With DFT-PBEsol, we obtain for Mn6N in P-31m a density of states within about 0.2 eV of the Fermi level of 1.055 states/eV per atom.

Calculations on CdInAsS in R3m (+1.5% uniaxial strain along [0001]) with DFT-PBEsol yield a volume of 26.7 Å³ per atom.

With DFT-PBEsol, we obtain for Al4S2Te3Se in P1 a shear modulus (Hill average) of 17.42 GPa, a Young's modulus (Hill average) of 42.75 GPa, a highest zone-centre vibration of the computed cell of 467.9 cm⁻¹, an energy of mixing from Al2SSe2 and Al2STe2 in the Imm2 structure of 8.148 meV/atom, a Poisson's ratio (Hill average) of 0.227 and a longitudinal speed of sound in a polycrystal of 3.577 km/s.

With DFT-r2SCAN, we obtain for orthorhombic ZnSiN2 (+0.5% biaxial strain in the (001) plane) an energy relative to the unstrained cell of 0.766 meV/atom and a mean in-plane stress, positive in tension of 2.365 GPa.

With PBEsol+D3, we obtain for Li2BeSnTe4 in I-4 a hole mass (harmonic mean over directions) of 0.386 m_e.

With DFT-r2SCAN, we obtain for 10H-ZnS in P63mc (-0.75% biaxial strain in the (11-20) plane) a static dielectric constant of 8.4. Experimentally, unstrained ZnS (phase not stated) has a static permittivity of 8.3 (bulk value).

Calculations on AuRhCuZn in F-43m with HSEsol yield a calculated band gap of 0.00 eV.

Calculations on Li2GeSeTe in P21/m with DFT-r2SCAN yield a volume of 23.7 Å³ per atom.

Calculations on SrAg2Zn2 in I4/mmm with DFT-r2SCAN yield a density of states within about 0.2 eV of the Fermi level of 0.430 states/eV per atom.

With DFT-PBEsol, we obtain for SnGe4SiN8 in R3m a mean electron effective mass of 0.42 electron masses.

With DFT-PBEsol, we obtain for CaAg4Sb2 in R-3m a lowest optical phonon at the zone centre (negative if imaginary) of 49.40 cm⁻¹.

Calculations on Sn2BO3Br in P321 with PET-OMAD-S (machine-learned potential) yield a bulk modulus of 37 GPa.